Simulation summary

formula & space group & method & remark & result \\
\hline
Ho6RhBi2 & P-62m & r2SCAN+rVV10 & - & electronic density of states at the Fermi level N(E$_F$) 0.47 per eV per atom \\
Na$_3$PoS$_2$ & Ibam & r2SCAN+rVV10 & - & ε$_1$ at 633 nm 5.1; imaginary part of the relative permittivity at 633 nm 2.5 \\
C$_5$H$_3$ClN$_6$Pd & C2/c & r2SCAN+rVV10 & - & nearest-neighbour bond length d(C–H) 1.08 Å; nearest-neighbour bond length d(C–N) 1.32 Å; NN N–N separation 1.32 Å; nearest-neighbour bond length d(Pd–N) 2.01 Å; nearest-neighbour bond length d(Pd–Cl) 2.29 Å \\
Sc$_4$PdAg & F$\bar{4}$3m & DFT (r2SCAN) & - & absorption cross section per unit volume of a small sphere in water from 400 to 700 nm 19 μm²/μm³; absorption cross section per unit volume of a small sphere in water from 700 to 1350 nm 5.2 μm²/μm³ \\
Zr$_3$FeIr$_2$Ga$_2$Al & Cm & DFT (r2SCAN) & - & elastic constant C$_{46}$ -0.1 GPa \\
Ti$_5$MnRh$_4$ & P4/mmm & DFT (r2SCAN) & - & N_3d(E$_F$) of Ti in states/(eV·Ti atom) 0.60; N_3d(E$_F$) of Mn in states/(eV·Mn atom) 0.13; N_4d(E$_F$) of Rh in states/(eV·Rh atom) 0.30 \\
YbNiC$_2$ & Amm2 & DFT (r2SCAN) & - & C 2p orbital occupancy per atom 3.2; occupied C 2p band centre relative to E$_F$ -5.40 eV \\
TaCuAl & Amm2 & DFT (r2SCAN) & metallic, and in good metals electrons carry most of the heat & B/G 1.63; P-wave velocity V$_P$ 5.64 km s⁻¹; v$_t$ 3.28 km s⁻¹; Debye-averaged speed of sound 3.64 km s⁻¹; characteristic Debye temperature Θ 445 K; κ$_{ph}$,min 1.1 W m⁻¹ K⁻¹ \\